C14H9Cu2N5S2 in P2_1 | HSE06 hybrid DFT | computed E_g^dir 2.50 eV | computed band gap in the presence of spin-orbit coupling 2.36 eV
Pd5AgAl6 in P2/m | r2SCAN meta-GGA | free-carrier plasma frequency 7.29 eV | root mean square (RMS) electron velocity on the Fermi surface 10.5 ×10⁵ m/s | figure of merit ρ_0λ 9.98 ×10⁻¹⁶ Ω m² | plasma frequency along the direction where it is lowest 7.08 eV | highest plasma frequency ω_p in any direction 7.58 eV | resistivity–mean free path product along the best axis 9.43 ×10⁻¹⁶ Ω m²
Cr6C3N in C2/m | r2SCAN meta-GGA | C11 393 GPa | C12 108 GPa | C13 89.2 GPa | C22 380 GPa | C23 88.8 GPa | C33 334 GPa
Li5FeSi2O8 in C2 | r2SCAN+U | volume 10 Å³/atom
BaMg2Ag in Cmcm | r2SCAN meta-GGA (remark: metallic, and in good metals electrons carry most of the heat) | B/G ratio 1.72 | P-wave velocity V_P 3.39 km/s | transverse sound velocity 1.94 km/s | mean acoustic wave velocity 2.16 km/s | Debye temperature θ_D 208 K | minimum phonon thermal conductivity 0.42 W/(m·K)
TiSnF6 in C2/c | r2SCAN meta-GGA | first-order pressure coefficient of the electronic gap 5.8 meV/GPa | computed ∂E_g/∂(ln V) -0.09 eV | computed change in the smallest direct energy gap per unit volumetric strain -0.27 eV | bulk modulus under hydrostatic loading 14.9 GPa
Cr2Rh3Ir3 in P-6m2 | r2SCAN meta-GGA | Cr-site μ_spin magnitude (incl. SOC) 2.30 μ_B | Rh-site μ_spin magnitude (incl. SOC) 0.20 μ_B | Ir-site μ_spin magnitude (incl. SOC) 0.17 μ_B | net spin moment μ_S from a spin-orbit calculation 1.29 μB per formula unit
Bi2F7 in P2_1/m | r2SCAN+rVV10 | ΔE_f -2.4 eV atom⁻¹